Calculated properties

With PBEsol, with the gap widened to HSE06's, we obtain for cubic Si11As4 (F-43m, cubic) (carriers: both) a high-frequency dielectric constant with the band gap corrected to the HSE06 value of 12.6 and a static dielectric constant with the band gap corrected to the HSE06 value of 13.0.